When the aqueous half-reaction [Cr(OH)(H2O)5]²⁺ + e⁻ ⇌ [Cr(OH)(H2O)4]⁺ + H2O is calculated with ωB97M-V/C-PCM//B3LYP-D4 with no outer waters and a literature proton hydration energy (remark: the same calculation in ωB97M-V/SMD missed its lab check), the standard electrode potential relative to the standard hydrogen electrode (SHE) is 0.14 V.

When wurtzite GaN alloyed with Ca and Si at 4.17% and 4.17% of the cation sites, respectively (zero external stress, random alloy modelled by one Ga₄₄Ca₂Si₂N₄₈ SQS, no domain walls) is calculated with r²SCAN (remark: not checked against measurements), the elastic stiffness constant C11 is 341 GPa, the elastic stiffness constant C12 is 129 GPa, the elastic stiffness constant C13 is 99 GPa, the elastic stiffness constant C33 is 372 GPa and the elastic stiffness constant C44 is 92 GPa.